Simulation summary

crystal & symmetry & system & functional & result \\
\hline
Au$_{2}$CSe & Amm2 & - & r²SCAN+rVV10 & formation energy 0.85 eV/atom \\
Li$_{6}$Mn$_{4}$TeF$_{12}$ & I-43m & - & r²SCAN+U & modulus of rigidity 11 GPa; E 31 GPa \\
InAlO$_{3}$ & P6$_{3}$/mmc & - & r2SCAN & bulk modulus of elasticity 208 GPa; modulus of rigidity 99 GPa; E 256 GPa \\
MnIrAs & F-43m & - & r2SCAN & theoretical energy gap 0.00 eV \\
CoPd$_{5}$Ge$_{3}$ & Amm2 & double counting: fixed, bands: pbesol, kelvin: 600 & PBEsol+DMFT at 600 K with a fixed double counting, paramagnetic & paramagnetic DMFT band gap 0.0 eV; DMFT mass enhancement 1.55; linear specific-heat coefficient γ (DMFT, per f.u.) 18.3 mJ/(mol K²); largest long-time local moment (z component, paramagnetic DMFT) 0.58 μB; largest single-axis instantaneous local moment from dynamical mean-field theory 1.48 μB \\
ZrZnBi$_{2}$ & I4/mmm & - & r²SCAN+rVV10 & mass per unit volume 9.43 g/cm³; E$_{hull}$ (compound itself excluded from the hull) 123 meV atom⁻¹; energy of cohesion 3.38 eV/atom; N(E$_{F}$) 0.43 per eV per atom \\
PbHg$_{2}$F$_{6}$ & P321 & - & HSE06 & theoretical minimum direct band gap 3.97 eV \\
AgBi$_{2}$Te$_{4}$ & R-3m & - & r²SCAN+rVV10 & mass per unit volume 7.89 g/cm³; E$_{hull}$ (compound itself excluded from the hull) 39 meV atom⁻¹; energy of cohesion 2.78 eV/atom; N(E$_{F}$) 0.71 per eV per atom \\
YMg$_{3}$AsP$_{2}$ & R3m & - & r²SCAN+rVV10 & mass per unit volume 3.38 g/cm³; E$_{hull}$ (compound itself excluded from the hull) 56 meV atom⁻¹; energy of cohesion 3.90 eV/atom \\
La$_{2}$CuTi$_{2}$O$_{8}$ & Pc & - & HSE06 & theoretical energy gap 2.74 eV \\
PdGeAs$_{2}$ & P2$_{1}$/c & - & r²SCAN+rVV10 & mass per unit volume 6.92 g/cm³; E$_{hull}$ (compound itself excluded from the hull) 35 meV atom⁻¹; energy of cohesion 3.89 eV/atom; N(E$_{F}$) 0.17 per eV per atom \\
AlZr3N5 & P-6m2 & - & r2SCAN & mean atomic volume 13.2 Å3/atom \\
Be$_{2}$Sn$_{2}$As$_{3}$P & C2 & (31-1) facet & r²SCAN+rVV10 & specific surface energy 1.06 J m-2 \\
cobalt orthoarsenate (Co$_{3}$(AsO$_{4}$)$_{2}$) & P-1 & - & r²SCAN+U & average discharge voltage to a 1.5 V cutoff vs. Li metal 2.65 V; capacity for lithium uptake on discharge to 1.5 V 354 mAh/g; ΔV/V (Li half-cell, discharged to 1.5 V) 25 %; capacity fraction attributable to Co if fully reduced 100 % \\
AlTiSe$_{3}$ & Cmc2$_{1}$ & - & r²SCAN+rVV10 & mean atomic volume 23.3 Å3/atom \\
BaAlRhO$_{4}$ & P-1 & - & r2SCAN & mean atomic volume 13.3 Å3/atom \\